Task: estimate the PET-MAD-S 1.6 (machine-learned potential) result for Hf2InN (space group P63/mmc) (+1% biaxial strain in the (11-20) plane).
Answer: energy relative to the unstrained cell 2.579 meV/atom and mean in-plane stress, positive in tension 2.450 GPa

Task: estimate the rVV10 result for Pb₃SnS₄ (space group #38) ((001) in-plane biaxial strain of +0.8%).
Answer: energy relative to the unstrained cell 1.285 meV/atom and mean in-plane stress, positive in tension 0.954 GPa

Q: What does PBEsol give for Ba2HfZrO6 (space group Fm-3m) (-2% biaxial strain in the (001) plane)?
A: The energy relative to the unstrained cell is 15.18 meV/atom and the mean in-plane stress, positive in tension is -8.525 GPa.

Q: What does LDA give for InBiO₄ (space group #13) ((001) in-plane biaxial strain of +3%)?
A: The energy relative to the unstrained cell is 15.79 meV/atom and the mean in-plane stress, positive in tension is 6.202 GPa.

Task: estimate the r2SCAN result for InGa₄As₂Sb₃ (space group #44) ((001) in-plane biaxial strain of +1%).
Answer: energy relative to the unstrained cell 1.546 meV/atom and mean in-plane stress, positive in tension 0.891 GPa

Task: estimate the LDA result for Mg₃ZnO₄ (space group #187) ((0001) in-plane biaxial strain of +0.75%).
Answer: energy relative to the unstrained cell 0.983 meV/atom and mean in-plane stress, positive in tension 1.958 GPa

Task: estimate the EAM (force field) result for Ag₅Al (space group #123) (uniaxial strain ∥ [100]: +1.5%).
Answer: energy relative to the unstrained cell 0.909 meV/atom and uniaxial stress, positive in tension 1.084 GPa

Task: estimate the r2SCAN result for silver gallium telluride (AgGaTe₂) (space group #122) (uniaxial strain ∥ [110]: -0.75%).
Answer: energy relative to the unstrained cell 0.273 meV/atom and uniaxial stress, positive in tension -0.377 GPa

Q: What does PBEsol give for MgHgZnSe₃ (space group #156) ((112̄0) in-plane biaxial strain of -1%)?
A: The energy relative to the unstrained cell is 1.319 meV/atom and the mean in-plane stress, positive in tension is -0.815 GPa.

Task: estimate the PET-OMat-S+D3(BJ) (machine-learned potential) result for RbCdSbBr₃Cl₃ (space group #1) (uniaxial strain ∥ [100]: +0.8%).
Answer: energy relative to the unstrained cell 0.136 meV/atom and uniaxial stress, positive in tension 0.106 GPa

Task: estimate the r2SCAN+SOC result for TaMo5 (space group Cmmm) (+2% biaxial strain in the (001) plane) (remark: doubtful).
Answer: energy relative to the unstrained cell 16.27 meV/atom

Q: What does r2SCAN give for thorium dioxide (ThO₂) (space group #225) (uniaxial strain ∥ [111]: -0.75%)?
A: The energy relative to the unstrained cell is 0.578 meV/atom and the uniaxial stress, positive in tension is -1.563 GPa.

Q: What does LDA give for 1T-HfSe2 (space group P-3m1) (+1.5% biaxial strain in the (0001) plane)?
A: The energy relative to the unstrained cell is 3.895 meV/atom and the mean in-plane stress, positive in tension is 2.100 GPa.

Task: estimate the PBEsol result for KAgSe (space group #129) (shear strain of +5.4% between the [001] and [110] directions).
Answer: energy relative to the unstrained cell 2.911 meV/atom and shear stress 0.694 GPa

Task: estimate the LDA result for NiAuPb2 (space group P-3m1) (-2.4% biaxial strain in the (10-10) plane) (remark: doubtful).
Answer: energy relative to the unstrained cell 10.41 meV/atom

Task: estimate the r2SCAN+D4+SOC result for Cd₃Hg₃Se₅Te (space group #156) ((101̄0) in-plane biaxial strain of -1.5%).
Answer: energy relative to the unstrained cell 2.715 meV/atom and mean in-plane stress, positive in tension -0.974 GPa